DFT results

HSE06 on r2SCAN geometries gives a Zn atom (bonded to 4 O; 2.35 Å from the defect) at interstitial H (charge -1; as a hydroxyl; nearest metals Ga at 2.3 Å, Zn at 2.4 Å, Zn at 2.7 Å, Ga at 2.8 Å and In at 2.9 Å) in low-density a-InGaZnO4 (ρ = 5.53 g/cm³) (remark: such values missed their lab check; a learned potential made the glass; metals trap two of the electrons, and in HSE06 such forms are almost never as stable as charge +1) a quadrupole coupling C_Q of ⁶⁷Zn of -11.8 MHz.
r2SCAN+rVV10 gives atomic H adsorbed on Ge(110), with one H on each top Ge atom (coverage 0.74 per nm²) (remark: at best metastable, as a reacted form is lower in r2SCAN+rVV10; a bond of the surface opens) a net Bader charge on the adsorbate of -0.32 e, a vacuum level shift on adsorption of 0.05 eV and a magnitude of the adsorbate's Hirshfeld spin moment of 0.02 μB.